Computed values

Q: What does r2SCAN ΔSCF on r2SCAN+rVV10 geometries give for a Si atom (in Cl3Si; bonded to 3 Cl, and to O of the surface) of reacted SiCl4 (split into Cl3Si (on La and O) and Cl (on La)) on clean hexagonal La<sub>2</sub>O<sub>3</sub>(0001) (surface coverage 0.83 nm⁻²) (remark: not checked against measurements; other products may be lower)?
A: The initial-state part of the Si 2p3/2 shift (relative to Si bonded to 4 Cl in gaseous SiCl4) is -1.03 eV.

Q: What does rev-vdW-DF2 give for a SnSSe/ZrSe<sub>2</sub> van der Waals bilayer in AbC CbA stacking, upper SnSSe layer with S facing ZrSe<sub>2</sub>, Se facing vacuum and Sn in between (bottom-up stacking notation, uppercase anions, strained into a commensurate 1×1 cell) (remark: not checked against measurements; rough, as the gap is nearly or fully closed)?
A: The electrostatic potential step (vacuum above minus below) is 340.4 mV.

Task: estimate the RPBE//rev-vdW-DF2 result for the reaction TaH3Cp2* + H* → TaH2Cp2* + H2* on N-terminated ε-TaN(10-11) (remark: an adsorbate's ring lies on the surface, and has nearly left its metal; the barrier may be far too high, as the path may not begin at the reactant's lowest pose; no saddle, and the path may rise further; a reactant or product has no intact minimum).
Answer: energy of the proposed path's top above the separately adsorbed reactants 2.38 eV

Task: estimate the r2SCAN result for an In atom (bonded to 6 O; 3.65 Å from the defect) at interstitial H (charge +1; as a hydroxyl; nearest metals Ga at 2.4 Å, Ga at 2.4 Å, Ga at 3.0 Å, Ga at 3.1 Å and In at 3.4 Å) in a-InGaO (In:Ga = 1:2) (remark: not checked against measurements; a learned potential made the glass; without the cell's charged background, about 0.2 eV higher per unit of positive charge; with the core hole its sign may differ).
Answer: initial-state In 1s binding-energy shift (relative to its element's mean in the defect-free film) -0.42 eV and initial-state In 1s binding-energy shift (relative to the same atom without the defect) 0.03 eV